{"compound": "cubic AlFe₂Re", "space_group": "F4̄3m, cubic", "method": "PBEsol+DMFT", "largest screened d-shell local moment in the paramagnetic phase [Bohr magnetons]": 2.064, "maximum instantaneous local moment of a d shell [Bohr magnetons]": 2.454}
{"compound": "rhombohedral GaZnNi₂Y₄", "space_group": "R3̄m, rhombohedral", "method": "r²SCAN+rVV10", "atomic volume [Å³/atom]": 20.7}
{"compound": "cubic InRu₂Ta", "space_group": "Fm3̄m, cubic", "system": "under +6.75% shear between [110] and [001]", "method": "MACE-MPA-0 (machine-learned potential)", "E_strained − E_unstrained [meV atom⁻¹]": 31.70, "shear stress component [GPa]": 9.235}
{"compound": "tetragonal SnCa₂GeO₆", "space_group": "I4/m, tetragonal", "system": "at the lattice parameters of Ca₂TiGeO₆", "method": "DFT-PBEsol", "median optical transition energy [eV]": 9.149}